fluorine-doped silicate glass (SiOF) with 7 at% F (Si$_{36}$F$_{8}$O$_{68}$ supercell), reaction Si-O + HF → Si-F + H-O of one molecule with one Si-O bond, at a typical Si–O–Si linkage of 130°, breaking bond 1.63 Å, target Si bonded to 4 O, leaving O to 2 Si; PBE0-D3(BJ) on r²SCAN+rVV10 geometries (remark: the same calculation in r2SCAN+rVV10 missed its lab check on reaction energies; the glass is a bond-switching model); reaction energy (from the free gas and the empty glass, negative if favourable): -0.04 eV
β-Si3N4(0001) with 6.0 Si-H and 6.0 NH per nm², band of the antisymmetric Si-N stretch of NH bonded to two Si (mixed with the bend of SiH bonded to three N; bend of NH bonded to two Si; 9 modes per cell), 1.5 nm² cell; rev-vdW-DF2 (remark: not checked against measurements); infrared intensity (per cell, field normal to the surface): 13 km/mol
clean (110) surface of molybdenum, HfCl4 adsorbed on a full inhibitor layer of butanethiol (bound by BuSH → C4H9S* + ½ H2; 5.9 per nm²), less one molecule per cell,, 1.54 nm² surface unit cell; optB88-vdW//r²SCAN+rVV10 (remark: not checked against measurements; it binds more strongly between the inhibitors; the adsorbed precursor has a lower state, perhaps behind a barrier); molecular adsorption energy (negative if bound): -0.60 eV
Pt(111) with adsorbed OH and no other surface species or termination layer, molecular adsorption, coverage 0.94 nm⁻²; r²SCAN+rVV10 (remark: the program warned about an electronic state); net Bader charge on the adsorbate: -0.38 e; work function change on adsorption: -0.24 eV; magnitude of the adsorbate's Hirshfeld spin moment: 0.00 μB
monoclinic P21/c Hf$_{0.5}$Zr$_{0.5}$O$_{2}$ doped with 6.25% Ce on the cation sites, epitaxial constraint: polar phase (001), biaxial strain +3%, orientation of lowest energy for this phase, 1 SQS, Hf$_{15}$Zr$_{15}$Ce$_{2}$O$_{64}$; r²SCAN+rVV10; mean Bader charge of Ce: 2.41 e; mean Bader charge of Hf: 2.72 e; mean Bader charge of Zr: 2.68 e; mean Bader charge of O: -1.34 e
polar orthorhombic (Pca21) ZrO2 with Y on 12.5% of the cation sites and compensating vacancies on 3.12% of the O sites, with the dopants filling adjacent cation planes in turn, normal to the polar phase's a axis, stress-free, Zr28Y4O62 cell; r²SCAN+rVV10 (remark: the polar phase is strongly distorted); mean static permittivity (at fixed strain): 29.8; mean optical permittivity: 4.88; static permittivity along the long axis a (at fixed strain): 22.6; static permittivity along b (at fixed strain): 31.9; static permittivity along the polar axis c (at fixed strain): 34.8
O atom loss from gas-phase NiO(OH)⁻ to give Ni(OH)⁻; ωB97M-V//ωB97X-D3(BJ) (remark: not checked against measurements; a ground state's spin is unsure); dissociation energy at 0 K: 5.49 eV
Sn in place of one Ta atom 1.3 Å below the Al-terminated Al3Ta(110) surface, Sn relaxes off the site; rev-vdW-DF2; height of Sn above the clean surface's top atoms: 0.97 Å; displacement of Sn from the lattice site: 2.23 Å; distance from Sn to the nearest Al: 2.86 Å; Bader charge of Sn: -0.41 e; largest displacement of a host atom: 0.24 Å
gas-phase dissociative electron attachment e⁻ + Ru(cod)(CO)2 → Ru(cod)(CO)⁻ + CO, cod: 1,5-cyclooctadiene; PBE0-D3(BJ)//ωB97X-D3(BJ) (remark: not checked against measurements); thermochemical threshold energy at 0 K: 1.00 eV
Rh$_{2}$Si in Pnma, Si-rich by 0.2 at.%; RPBE + dilute-defect thermodynamics (remark: the same calculation in r2SCAN missed its lab check on diffusion in compounds; a lower path may exist); effective activation energy at 300 °C of diffusion by the Rh antisite-vacancy pair, formation plus migration (along a): 9.21 eV; effective activation energy at 300 °C of diffusion by the divacancy, formation plus migration (along a): 4.61 eV
bare CoSi2(111), ending in a Si-Co-Si trilayer, Si atom (bonded to O and 3 C) of intact adsorbed SiMe3(OH), coverage 0.91 per nm²; r²SCAN on r²SCAN+rVV10 geometries (remark: the hole is probably overscreened in this small cell); Bader charge of Si (with the core hole, counting its charge): 2.10 e; adsorbate's gain of Bader electrons with the core hole (which overstates the charge transfer): 0.40
the gas-phase reaction InMe3 + H2S → InMe2(SH) + CH4; PBE0-D3(BJ) (remark: not checked against measurements); reaction enthalpy at 298 K: -128.7 kJ/mol; reaction entropy at 298 K and 1 bar: -9 J/(mol K)
an isolated pair of neutral Ne and Rh atoms, lowest electronic state found, relative to the separate atoms; scalar-relativistic CCSD(T) (remark: not checked against measurements); interaction energy (0.25 Å apart): 5203.3 eV; interaction energy (0.3 Å apart): 3387.4 eV; interaction energy (0.35 Å apart): 2323.5 eV; interaction energy (0.4 Å apart): 1663.8 eV; interaction energy (0.45 Å apart): 1218.7 eV; interaction energy (0.5 Å apart): 891.0 eV
heavily bromine-doped ZnO (P63mc, 2.78% of the oxygen replaced, 1.2×10²¹ dopant atoms/cm³), regularly spaced neutral dopants, constrained to the pristine r2SCAN cell, no SO coupling; HSE06 on r²SCAN geometries (remark: not checked against measurements); dopant scattering potential for electrons (rms matrix element times cell volume, between states 0.60 Å⁻¹ apart and 1.05 eV from the band edge): 68 eV Å³
clean (0001) surface of ruthenium, reaction AlMe2(OiPr) → AlMe(OiPr)* + Me* (AlMe2(OiPr) = isopropoxodimethylaluminium) at a full inhibitor layer of bis(dimethylamino)dimethylsilane (bound by SiMe2(NMe2)2 → SiC6H17N2* + ½ H2; 1.9 per nm²), less one molecule per cell,, 1.57 nm² surface unit cell; rev-vdW-DF2//r²SCAN+rVV10 (remark: not checked against measurements; from a constrained structure, not a true saddle); transition-state energy (relative to the separated reactants): -1.92 eV; activation barrier (from the adsorbed state): 0.02 eV
reaction CoCp(CO)* → Co(Cp)* + CO* on Al/Co-terminated CoAl(110); harmonic transition-state theory on RPBE//rev-vdW-DF2 (remark: may include the slab's own magnetism); log10 of the backward rate constant in s⁻¹ (300 °C, per site at unit coverages): 5.0
the gas-phase dissociative ionization e⁻ + GeMe3(OiPr) → GeMe3 + OiPr⁺ (rearranged) + 2 e⁻; ωB97M-V//ωB97X-D3(BJ) (remark: not checked against measurements); thermochemical threshold energy at 0 K: 9.61 eV
Al(CH$_{3}$)BrCl adsorbed on an aluminum-terminated γ-TiAl(110) slab; detailed balance with unit sticking on optB88-vdW//rev-vdW-DF2 (remark: the same calculation in rev-vdW-DF2 missed its lab check on binding energies); log10 of the desorption rate constant in s⁻¹ (200 °C): -0.6; log10 of the desorption rate constant in s⁻¹ (300 °C): 2.5; log10 of the desorption rate constant in s⁻¹ (400 °C): 4.6
amorphous HfO$_{2}$ film surface with an areal OH density of 6.7/nm², reaction OH* + HexSH → C6H13S* + H2O (HexSH = hexanethiol), A = 1.19 nm², P = 10 Pa; transition-state theory on r²SCAN+rVV10 (remark: this method missed its lab check on sticking probabilities; a higher saddle may lie on the way; an approximate top, which may be no true saddle; one patch of a glass that a learned potential made); Arrhenius activation energy of the reaction from the adsorbed state (250 °C): 0.27 eV; log10 of the prefactor of the reaction from the adsorbed state in s⁻¹ (250 °C): 12.5; log10 of the rate constant of the reaction from the adsorbed state in s⁻¹ (250 °C): 9.9; log10 of the reverse rate constant in s⁻¹ (250 °C): 11.0; log10 of the reaction probability per collision (250 °C): -0.1
pristine α-Al$_{2}$O$_{3}$(0001), surface O atom (bonded to 2 Al, and to Si of the adsorbate; 0.4 Å above the adsorbate-free surface's top heavy atom) beside reacted SiMe3F (split into C2H6FSi (on Al and O) and CH3 (on Al)), adsorbate coverage of 0.73 per nm²; r²SCAN on r²SCAN+rVV10 geometries (remark: other products may be lower); Bader charge of O (ground state): -1.67 e; Bader charge of O (with the core hole, counting its charge): -0.97 e
monoclinic ZrO2 in P21/c, Ru on Zr's site, net spin 3 μB at charge +1 and 2 μB at charge 0; DD-r²SCAN; transition level above valence band (+1/0): 2.28 eV; transition level below conduction band (+1/0): 3.73 eV
perovskite BaTiO$_{3}$:Hf (2 Hf_Ti per 8 f.u.), SQS, no configurational averaging, zero stress, space group: Cm; r²SCAN+rVV10 (remark: not checked against measurements); largest displacement of O from its ideal site: 0.09 Å
gaseous TaCl(NMe2)⁺, triplet, cation of: chloro(dimethylamido)tantalum; ωB97X-D3(BJ) (remark: a ground state's spin is unsure); Hirshfeld charge on the Ta atom: 0.80 e; Hirshfeld charge on the Cl atom: -0.05 e; Hirshfeld charge on the dimethylamido ligand: 0.25 e; Hirshfeld spin population on the Ta atom: 1.90; Hirshfeld spin population on the Cl atom: 0.05; Hirshfeld spin population on the dimethylamido ligand: 0.05
the reaction SiH3I* → SiH3* + I* on Si-terminated TaSi2(10-12); harmonic transition-state theory on RPBE//rev-vdW-DF2 (remark: the surface itself rearranges; it probably has a faster way to split; the saddle is mainly another motion than the bond's breaking); log10 of the backward rate constant in s⁻¹ (300 °C, per site at unit coverages): 2.5
CHBr + H⁺ + 2e⁻ channel in the electron ionization of gas-phase CH$_{2}$Br; ωB97M-V//ωB97X-D3(BJ) (remark: not checked against measurements; a ground state's spin is unsure); thermochemical threshold energy at 0 K: 17.79 eV
Ca⁺ + F⁻ ion-pair channel in gas-phase electron–CaF collisions; CCSD(T)//ωB97X-D3(BJ) (remark: not checked against measurements); thermochemical threshold energy at 0 K: 8.21 eV
H_i near the a-Al$_{2}$O$_{3}$/a-In$_{3}$GaZn$_{2}$O$_{8}$ interface, depth of 0.5 Å in amorphous In$_{3}$GaZn$_{2}$O$_{8}$ from interface 1, 1 O neighbor(s) in charge state +1, 1 Ga and 1 Zn neighbor(s) in charge state -1; HSE06 (remark: one site in one model; one charge is only metastable; this method missed its lab check; includes rebonding); mass-weighted displacement ΔQ between the charge states (+1/0): 5.0 amu^½ Å
gaseous CHCl3, name: trichloromethane; PBE0-D3(BJ)//ωB97X-D3(BJ); vertical ionization energy: 11.06 eV; adiabatic ionization energy: 10.89 eV
reaction AlH(dmap)* → Al(dmap)* + H* on Cu(111), dmap: 1-dimethylamino-2-propoxide; RPBE//rev-vdW-DF2 (remark: this method puts whole depositions too far uphill); reaction energy (each species adsorbed separately): -0.20 eV
gas-phase reaction Al(acac)Cl2 → Al(CH3C(O)CHC(CH2)O)Cl + HCl, acac: acetylacetonate; CCSD(T)//PBE0-D3(BJ) (remark: not checked against measurements); reaction enthalpy at 298 K: 281.2 kJ/mol
gaseous AsFBr2, name: dibromofluoroarsine; ωB97X-D3(BJ); harmonic wavenumber (mode 1 of 6 in ascending order): 107 cm-1; harmonic wavenumber (mode 2 of 6 in ascending order): 187 cm-1; harmonic wavenumber (mode 3 of 6 in ascending order): 208 cm-1; harmonic wavenumber (mode 4 of 6 in ascending order): 318 cm-1; harmonic wavenumber (mode 5 of 6 in ascending order): 325 cm-1; harmonic wavenumber (mode 6 of 6 in ascending order): 694 cm-1
an α-In2Se3-type monolayer of In2S3, at -1% biaxial strain, in a form with sixfold metals and the middle anion moved towards a lower metal, on the polar form's lattice; LDA (remark: not checked against measurements); energy relative to the polar form: -77.16 meV per 5-atom cell